DFT results

r²SCAN+rVV10 predicts that vanadium diselenide/single-layer lead iodide has an unrelaxed W_sep of 0.204 J/m^2, an equilibrium interlayer distance deq of 3.58 Å, a WF of the contact of 5.24 eV and a sheet-induced vacuum level shift of -0.116 eV. r²SCAN+rVV10 gives palladium ditelluride/single-layer α-In₂Se₃ (octahedral indium down) an unrelaxed W_sep of 0.335 J/m^2, an equilibrium interlayer distance deq of 3.03 Å, a WF of the contact of 4.78 eV and a sheet-induced vacuum level shift of -0.925 eV. r²SCAN+rVV10 gives iridium oxide (110)/single-layer WSSe (Se side down) an unrelaxed W_sep of 0.627 J/m^2, an equilibrium interlayer distance deq of 2.17 Å, a WF of the contact of 6.06 eV and a sheet-induced vacuum level shift of -0.191 eV. r²SCAN+rVV10 gives zirconium nitride (100)/single-layer germanium selenide an unrelaxed W_sep of 1.16 J/m^2, an equilibrium interlayer distance deq of 3.02 Å, a WF of the contact of 2.20 eV and a sheet-induced vacuum level shift of 1.47 eV. r²SCAN+rVV10 gives gallium(010)/single-layer platinum disulfide an unrelaxed W_sep of 0.855 J/m^2, an equilibrium interlayer distance deq of 2.29 Å, a WF of the contact of 4.88 eV and a sheet-induced vacuum level shift of 0.263 eV. r²SCAN+rVV10 gives niobium disulfide/single-layer palladium disulfide an unrelaxed W_sep of 0.311 J/m^2, an equilibrium interlayer distance deq of 3.03 Å, a WF of the contact of 6.28 eV and a sheet-induced vacuum level shift of -0.673 eV. r²SCAN+rVV10 predicts that hafnium ditelluride/single-layer WSSe (S side down) has an unrelaxed W_sep of 0.262 J/m^2, an equilibrium interlayer distance deq of 3.52 Å, a WF of the contact of 4.88 eV and a sheet-induced vacuum level shift of -0.709 eV. r²SCAN+rVV10 predicts that PtTe/single-layer molybdenum diselenide has an unrelaxed W_sep of 0.341 J/m^2, an equilibrium interlayer distance deq of 3.43 Å, a WF of the contact of 4.79 eV and a sheet-induced vacuum level shift of 0.0419 eV. r²SCAN+rVV10 predicts that monolayer PtTe2 on Ru(0001) has an unrelaxed W_sep of 1.90 J/m^2, an equilibrium interlayer distance deq of 2.44 Å, a WF of the contact of 5.24 eV and a sheet-induced vacuum level shift of -0.510 eV. r²SCAN+rVV10 predicts that bismuth(01-12)/single-layer gallium(II) sulfide has an unrelaxed W_sep of 0.261 J/m^2, an equilibrium interlayer distance deq of 3.47 Å, a WF of the contact of 4.14 eV and a sheet-induced vacuum level shift of 0.0223 eV. r²SCAN+rVV10 gives lead(111)/single-layer hafnium diselenide an unrelaxed W_sep of 0.450 J/m^2, an equilibrium interlayer distance deq of 3.22 Å, a WF of the contact of 3.86 eV and a sheet-induced vacuum level shift of 1.04 eV. r²SCAN+rVV10 predicts that tantalum(110)/single-layer antimonene has an unrelaxed W_sep of 1.72 J/m^2, an equilibrium interlayer distance deq of 2.53 Å, a WF of the contact of 4.94 eV and a sheet-induced vacuum level shift of -0.620 eV. r²SCAN+rVV10 gives monolayer WSe2 on Ti(0001) an unrelaxed W_sep of 1.49 J/m^2, an equilibrium interlayer distance deq of 2.39 Å, a WF of the contact of 4.66 eV and a sheet-induced vacuum level shift of -0.455 eV. r²SCAN+rVV10 predicts that palladium(111)/single-layer α-In₂Se₃ (octahedral indium down) (remark: the sheet didn't stay whole) has an unrelaxed W_sep of 1.64 J/m^2, an equilibrium interlayer distance deq of 2.20 Å, a WF of the contact of 5.39 eV and a sheet-induced vacuum level shift of -1.29 eV. r²SCAN+rVV10 predicts that monolayer phosphorene on Ti(10-11) (remark: the sheet didn't stay whole) has an unrelaxed W_sep of 6.32 J/m^2, an equilibrium interlayer distance deq of 1.64 Å, a WF of the contact of 4.21 eV and a sheet-induced vacuum level shift of 0.388 eV. r²SCAN+rVV10 predicts that monolayer α-In2Se3 (octahedral In down) on TaN(110) (remark: the sheet didn't stay whole) has an unrelaxed W_sep of 4.14 J/m^2, an equilibrium interlayer distance deq of 2.34 Å, a WF of the contact of 4.32 eV and a sheet-induced vacuum level shift of -0.136 eV. r²SCAN+rVV10 gives vanadium nitride (100)/single-layer molybdenum diselenide an unrelaxed W_sep of 0.650 J/m^2, an equilibrium interlayer distance deq of 2.91 Å, a WF of the contact of 3.79 eV and a sheet-induced vacuum level shift of 0.392 eV. r²SCAN+rVV10 gives scandium(0001)/single-layer hafnium disulfide (remark: the sheet didn't stay whole) an unrelaxed W_sep of 2.53 J/m^2, an equilibrium interlayer distance deq of 1.99 Å, a WF of the contact of 3.62 eV and a sheet-induced vacuum level shift of 1.48 eV. r²SCAN+rVV10 predicts that monolayer PdSe2 on Ta(110) (remark: the sheet didn't stay whole) has an unrelaxed W_sep of 5.56 J/m^2, an equilibrium interlayer distance deq of 2.04 Å, a WF of the contact of 4.99 eV and a sheet-induced vacuum level shift of 0.309 eV. r²SCAN+rVV10 gives iridium(111)/single-layer tin selenide an unrelaxed W_sep of 1.70 J/m^2, an equilibrium interlayer distance deq of 2.43 Å, a WF of the contact of 5.64 eV and a sheet-induced vacuum level shift of -1.46 eV. r²SCAN+rVV10 gives vanadium diselenide/single-layer tungsten disulfide an unrelaxed W_sep of 0.296 J/m^2, an equilibrium interlayer distance deq of 3.41 Å, a WF of the contact of 5.22 eV and a sheet-induced vacuum level shift of -0.0769 eV. r²SCAN+rVV10 gives osmium(0001)/single-layer tin selenide (remark: the sheet didn't stay whole) an unrelaxed W_sep of 2.60 J/m^2, an equilibrium interlayer distance deq of 2.46 Å, a WF of the contact of 5.42 eV and a sheet-induced vacuum level shift of -1.08 eV. r²SCAN+rVV10 predicts that molybdenum(100)/single-layer tungsten disulfide has an unrelaxed W_sep of 1.87 J/m^2, an equilibrium interlayer distance deq of 2.15 Å, a WF of the contact of 3.91 eV and a sheet-induced vacuum level shift of 0.565 eV. r²SCAN+rVV10 predicts that molybdenum(111)/single-layer MoSi₂N₄ has an unrelaxed W_sep of 0.516 J/m^2, an equilibrium interlayer distance deq of 2.67 Å, a WF of the contact of 4.10 eV and a sheet-induced vacuum level shift of -0.640 eV.